With DD-PBE0, we obtain for two H sitting in one O vacancy of amorphous In-Ga-Zn oxide having In:Ga:Zn = 2:1:1 (n = 8 electron-trap sites, E_F = E_CBM) (remark: a learned potential made the glass; not checked against measurements) a share of sites whose stable charge is +2 of 100 %. Calculations on two H sitting in one O vacancy of amorphous In-Ga-Zn oxide having In:Ga:Zn = 3:1:2 (n = 7 electron-trap sites, E_F = E_CBM) with HISS (remark: a learned potential made the glass; not checked against measurements) yield a share of sites whose stable charge is +2 of 100 %. Calculations on an O vacancy in amorphous In2O3 (21 sampled sites that can trap electrons, Fermi level at the conduction band minimum) with DD-PBE0 (remark: a learned potential made the glass; not checked against measurements) yield a share of sites whose stable charge is +2 of 76 % and a share of sites whose stable charge is 0 of 24 %. With hybrid DFT (HSE06), we obtain for an O vacancy holding two H in amorphous In-Ga-Zn oxide (In:Ga:Zn = 10:1:1) (7 sampled sites that can trap electrons, Fermi level at the conduction band minimum) (remark: a learned potential made the glass; not checked against measurements) a share of sites whose stable charge is +2 of 100 %. With DFT (r2SCAN), we obtain for V_O in a-In-Ga-Zn-O (In:Ga:Zn = 2:1:2) (n = 27 electron-trap sites, E_F = E_CBM) (remark: a learned potential made the glass; not checked against measurements) a share of sites whose stable charge is +2 of 85 % and a share of sites whose stable charge is 0 of 15 %. Calculations on two H sitting in one O vacancy of amorphous In-Ga-Zn oxide having In:Ga:Zn = 4:1:1 (n = 6 electron-trap sites, E_F = E_CBM) with HSE06 (relaxed in HSE06) (remark: a learned potential made the glass; not checked against measurements) yield a share of sites whose stable charge is +2 of 100 %. With DFT (r2SCAN), we obtain for oxygen vacancy occupied by two hydrogen atoms in low-density amorphous InGaZnO₄ (5.53 g/cm³) (n = 8 electron-trap sites, E_F = E_CBM) (remark: a learned potential made the glass; not checked against measurements) a share of sites whose stable charge is +2 of 100 %. With HSE06 (relaxed in HSE06), we obtain for oxygen vacancy in amorphous indium–zinc oxide (In:Zn atomic ratio 1:2) (n = 23 electron-trap sites, E_F = E_CBM) (remark: a learned potential made the glass; not checked against measurements) a share of sites whose stable charge is +2 of 78 % and a share of sites whose stable charge is 0 of 22 %.